Calculated properties

Crystal, Symmetry, Case, Method, Remark, Result
Cs2MoF5, P4/mmm, +1.5% biaxial strain in the (001) plane, PBEsol, not the ground state, "largest spin moment on one atom 1.871 μB; energy relative to the unstrained cell 1.113 meV/atom; mean in-plane stress, positive in tension 0.511 GPa"
triclinic AgInMnS3, P1, "+2% biaxial strain in the (001) plane, other dimensions held", Hartree-Fock, -, "largest spin moment on one atom 4.788 μB; energy relative to the unstrained cell 6.988 meV/atom; mean in-plane stress, positive in tension 1.990 GPa"
monoclinic CrNbO6Sr2, C2/m, -, PBEsol, not the ground state, largest spin moment on one atom 2.342 μB
Sr2MnO2Cl2, I4/mmm, -, HSE06, -, largest spin moment on one atom 4.298 μB